Computed values

With r2SCAN+rVV10, we obtain for LaYTeS (R3m) a Bader partial charge averaged over La sites of 1.47 e, a Bader partial charge averaged over Y sites of 1.64 e, a Bader partial charge averaged over Te sites of -1.34 e and a Bader partial charge averaged over S sites of -1.77 e.

Calculations on Na5AcBr8 (I-4) with r2SCAN+rVV10 yield a Bader partial charge averaged over Na sites of 0.88 e, a Bader partial charge averaged over Ac sites of 2.16 e and a Bader partial charge averaged over Br sites of -0.82 e.

Calculations on RbS2AtO8 (C2/m) with r2SCAN yield a Bader partial charge averaged over Rb sites of 0.92 e, a Bader partial charge averaged over S sites of 4.01 e, a Bader partial charge averaged over At sites of 1.86 e and a Bader partial charge averaged over O sites of -1.35 e.

With r2SCAN+U+rVV10, we obtain for cubic Cs2AgFeCl6 a Bader partial charge averaged over Cs sites of 0.87 e, a Bader partial charge averaged over Ag sites of 0.69 e, a Bader partial charge averaged over Fe sites of 1.65 e and a Bader partial charge averaged over Cl sites of -0.68 e.

Calculations on La4MgZn5 (P4/mmm) with r2SCAN yield a Bader partial charge averaged over La sites of 1.10 e, a Bader partial charge averaged over Mg sites of 1.39 e and a Bader partial charge averaged over Zn sites of -1.16 e.

Calculations on Mg30ZnAlO32 (P4/mmm) with r2SCAN yield a Bader partial charge averaged over Mg sites of 1.74 e, a Bader partial charge averaged over Zn sites of 0.93 e, a Bader partial charge averaged over Al sites of 2.56 e and a Bader partial charge averaged over O sites of -1.74 e.

Calculations on Mg2MnPd9 (P4/mmm) with r2SCAN yield a Bader partial charge averaged over Mg sites of 1.62 e, a Bader partial charge averaged over Mn sites of 0.98 e and a Bader partial charge averaged over Pd sites of -0.47 e.

With r2SCAN, we obtain for Ca4ScZn5 (P4/mmm) a Bader partial charge averaged over Ca sites of 1.28 e, a Bader partial charge averaged over Sc sites of 1.43 e and a Bader partial charge averaged over Zn sites of -1.31 e.